DFT results

1. non-crystalline InGaZnO<sub>4</sub> formed by cooling at 270 kelvin per picosecond, O atom (bonded to 1 In, 1 Ga and 2 Zn; 3.71 Å from the defect) at an O vacancy holding one H (charge -1; as H on metal; the missing O was bonded to 2 In and 1 Ga; nearest metals In at 1.8 Å, Ga at 2.1 Å, In at 2.4 Å, In at 3.5 Å and Ga at 3.5 Å): r2SCAN (remark: not checked against measurements; a learned potential made the glass; it may ionize in a larger cell; metals trap two of the electrons, and in HSE06 such forms are almost never as stable as charge +1; without the cell's charged background, about 0.2 eV higher per unit of positive charge; with the core hole its sign may differ) O 1s BE shift (initial state only) vs. mean O BE of the defect-free film 0.22 eV, defect-induced initial-state shift in the O 1s binding energy of the same atom -0.41 eV